With MS-PBEl, we obtain for Mg₃ZrIr₄ (space group Im-3m, no. 229) a DOS near EF (about ±0.2 eV) of 0.305 states/eV per atom. Calculations on Mn2As (space group P4/nmm) with DFT (PBEsol) yield a DOS near EF (about ±0.2 eV) of 0.614 states/eV per atom, an electron spin polarization in an energy window around EF of -27.32 % and a maximum local spin moment of 2.874 μ_B. As measured, it has an ordered moment of 3.7 μB (Cu2Sb (C38) type, for Mn, 298 K, A site, neutron diffraction). With DFT (r2SCAN), we obtain for MoAl₃Cu₂ (space group P4/mmm, no. 123) (remark: doubtful) a DOS near EF (about ±0.2 eV) of 0.536 states/eV per atom. With optB86b-vdW, we obtain for Si₇C (space group Amm2, no. 38) (shear strain of +2.25% between the [100] and [001] directions) a DOS near EF (about ±0.2 eV) of 0.084 states/eV per atom.